| crystal | case | theory | mean coordination bond length ⟨Hf–O_lig⟩ [Å] | ⟨r(Hf–O_OH)⟩ [Å] | mean Hf–O(H2O) bond length [Å] | number of solute–outer water hydrogen bonds with the solute as donor | hydrogen-bond number N_HB (donor: outer waters, acceptor: solute) |
|---|---|---|---|---|---|---|---|
| [Hf(SO₃)(OH)₂(H₂O)₃](aq) | pentagonal bipyramidal, singlet, ligand bound by 2 O; ligand, in any protonation state: sulfite | B3LYP-D4/C-PCM with 12 explicit outer waters | 2.247 | 2.040 | 2.248 | 6 | 7 |
| [Hf(CO₃)(OH)₂(H₂O)₃](aq) | pentagonal bipyramidal, singlet, ligand bound by 2 O; ligand, in any protonation state: carbonate | B3LYP-D4/C-PCM with 12 explicit outer waters | 2.194 | 2.078 | 2.231 | 5 | 7 |